First-principles data

r2SCAN+rVV10 gives the reaction CH4(g) + H* → CH3* + H2(g) (exchange with a surface group; the two bonds swap partners) at a surface Si atom at a step's edge on H-covered (000-1) surface of the 4H polytype of SiC, with bilayer steps (lateral cell area of 2.62 nm²) a transition-state interatomic distance of the C–Si bond made in the reaction of 2.26 angstrom, a TS distance between the two H atoms that become bonded of 0.92 angstrom, a transition-state interatomic distance of the C–H bond broken in the reaction of 1.56 angstrom, a transition-state interatomic distance of the Si–H bond broken in the reaction of 1.78 angstrom and a lower-bound estimate of the transition structure's imaginary frequency of 1201 cm-1.